First-principles data

an adlayer of CH on Si-terminated hexagonal MoSi2(10-11), 1.07 nm² cell by optB88-vdW//rev-vdW-DF2 (remark: not checked against measurements; the surface itself rearranges) => average formation energy per adsorbate at a coverage of 7.5 nm⁻², relative to gas-phase CH4 and H2 1.14 eV, average formation energy per adsorbate at a coverage of 9.4 nm⁻², relative to gas-phase CH4 and H2 1.25 eV, average formation energy per adsorbate at a coverage of 12.2 nm⁻², relative to gas-phase CH4 and H2 1.43 eV, average formation energy per adsorbate at a coverage of 13.1 nm⁻², relative to gas-phase CH4 and H2 1.50 eV
adlayer of Cp on Si-terminated CoSi2(111), in-plane cell area 1.12 nm² by r²SCAN+rVV10//rev-vdW-DF2 (remark: not checked against measurements; the surface itself rearranges; the thin slab's top layer has slid) => average formation energy per adsorbate at a coverage of 3.6 nm⁻², relative to gas-phase CH4 and H2 6.15 eV, average formation energy per adsorbate at a coverage of 5.4 nm⁻², relative to gas-phase CH4 and H2 6.61 eV
Al(CH3) adsorbed on Mo(110), in-plane cell area 1.12 nm² by r²SCAN+rVV10//rev-vdW-DF2 (remark: not checked against measurements; lies above a mixture of thinner and denser layers in rev-vdW-DF2) => average formation energy per adsorbate with respect to solid Al, CH4 gas and H2 gas, 5.3 adsorbates/nm² -0.90 eV
adlayer of TaCp on Al-terminated Al3Ta(110), in-plane cell area 1.86 nm² by rev-vdW-DF2 (remark: not checked against measurements; at best metastable in rev-vdW-DF2; a forced packing, past saturation) => average formation energy per adsorbate with respect to solid Ta, CH4 gas and H2 gas, 4.8 adsorbates/nm² 5.82 eV
SiCl-covered Si-terminated C54-TiSi2(111), in-plane cell area 1.36 nm² by rev-vdW-DF2 (remark: not checked against measurements) => coverage-dependent average formation energy per adsorbate, θ = 0.7 nm⁻², relative to SiH4, HCl and H2 in the gas phase -1.02 eV, coverage-dependent average formation energy per adsorbate, θ = 7.3 nm⁻², relative to SiH4, HCl and H2 in the gas phase -1.25 eV
overlayer of atomic carbon on the Sc/Si-terminated (010) surface of ScSi (lattice parameters c < a < b), in-plane cell area 1.16 nm² by optB88-vdW//rev-vdW-DF2 (remark: not checked against measurements) => average formation energy per adsorbate at a coverage of 0.9 nm⁻², relative to gas-phase CH4 and H2 2.20 eV
Al-terminated RuAl(100) with an adlayer of NH2, in-plane cell area 1.07 nm² by rev-vdW-DF2 (remark: not checked against measurements; the surface itself rearranges) => average formation energy per adsorbate at a coverage of 9.3 nm⁻², relative to gas-phase NH3 and H2 -0.82 eV, average formation energy per adsorbate at a coverage of 11.2 nm⁻², relative to gas-phase NH3 and H2 -0.71 eV, average formation energy per adsorbate at a coverage of 13.0 nm⁻², relative to gas-phase NH3 and H2 -0.42 eV, average formation energy per adsorbate at a coverage of 14.0 nm⁻², relative to gas-phase NH3 and H2 -0.26 eV
NH2 adsorbed on Rh(111), in-plane cell area 1.01 nm² by r²SCAN+rVV10//rev-vdW-DF2 (remark: lies above a mixture of thinner and denser layers in rev-vdW-DF2; the slab's lower magnetic state isn't used) => average formation energy per adsorbate at a coverage of 9.9 nm⁻², relative to gas-phase NH3 and H2 -0.14 eV
Al* on Al/Rh-terminated RhAl(110), in-plane cell area 1.01 nm² by r²SCAN+rVV10//rev-vdW-DF2 (remark: not checked against measurements) => mean formation energy per adsorbate at 1.0 per nm², against Al(s) -0.55 eV, mean formation energy per adsorbate at 4.0 per nm², against Al(s) -0.48 eV, mean formation energy per adsorbate at 11.9 per nm², against Al(s) -0.43 eV, mean formation energy per adsorbate at 13.8 per nm², against Al(s) -0.40 eV, mean formation energy per adsorbate at 15.8 per nm², against Al(s) -0.39 eV
an adlayer of NH2 on Ni/Si-terminated NiSi(010) (axes b < a < c), 1.16 nm² cell by optB88-vdW//rev-vdW-DF2 (remark: not checked against measurements) => average formation energy per adsorbate at a coverage of 0.9 nm⁻², relative to gas-phase NH3 and H2 -0.99 eV, average formation energy per adsorbate at a coverage of 3.5 nm⁻², relative to gas-phase NH3 and H2 -0.98 eV, average formation energy per adsorbate at a coverage of 5.2 nm⁻², relative to gas-phase NH3 and H2 -0.93 eV, average formation energy per adsorbate at a coverage of 6.9 nm⁻², relative to gas-phase NH3 and H2 -0.86 eV, average formation energy per adsorbate at a coverage of 7.8 nm⁻², relative to gas-phase NH3 and H2 -0.75 eV
an adlayer of CHC on Ir(111), 1.03 nm² cell by rev-vdW-DF2 (remark: the surface itself rearranges; at best metastable in rev-vdW-DF2; a forced packing, past saturation) => average formation energy per adsorbate at a coverage of 9.7 nm⁻², relative to gas-phase CH4 and H2 3.68 eV
an adlayer of TiCp on Al-terminated Al3Ti(110), 1.4 nm² cell by rev-vdW-DF2 (remark: not checked against measurements; the program warned about an electronic state) => average formation energy per adsorbate with respect to solid Ti, CH4 gas and H2 gas, 1.4 adsorbates/nm² 3.94 eV, average formation energy per adsorbate with respect to solid Ti, CH4 gas and H2 gas, 4.3 adsorbates/nm² 4.34 eV